## Cs₃PuO₄(OH)₂·3H₂O in No. 15, (100) face, terminated by half a layer of CsO, with H beneath
r²SCAN results
change in distance of the outermost O atoms from the slab midplane on relaxation: -0.16 angstrom
change in distance of the outermost Cs atoms from the slab midplane on relaxation: -0.37 angstrom

## CoFeO(PO₄) in No. 62, (001) face, terminated by 2 O, with Fe beneath
r²SCAN+U results
change in distance of the outermost O atoms from the slab midplane on relaxation: 0.06 angstrom

## La3VO5(OH)3 in P21/m, (121) surface, ending in H (out of VO2H) over O (out of O2H), OH (out of O2H), 4 O, VO2 (out of VO2H) and 3 La
r²SCAN+U results
change in distance of the outermost H atoms from the slab midplane on relaxation: -0.65 angstrom

## α-SrSi₂, (210) face, Si-terminated, with Si and Si beneath
r²SCAN results
change in distance of the outermost Si atoms from the slab midplane on relaxation: -0.16 angstrom

## Sr3V2O8 in R-3m, (0001) surface, ending in Sr over 3 O
r²SCAN results
change in distance of the outermost Sr atoms from the slab midplane on relaxation: -0.19 angstrom

## Ag₂SnSe₂S in No. 36, (100) face, Se-terminated, with Ag beneath
r²SCAN+rVV10 results
change in distance of the outermost Se atoms from the slab midplane on relaxation: 0.03 angstrom

## hexagonal NiSe in P63/mmc, (0001) surface, ending in half a plane of Se over Ni
r²SCAN results
change in distance of the outermost Se atoms from the slab midplane on relaxation: -0.24 angstrom

## BaZn₂Al₂ in No. 139, (112) face, Zn-terminated, with BaAl₂ beneath
r²SCAN results
change in distance of the outermost Zn atoms from the slab midplane on relaxation: -0.35 angstrom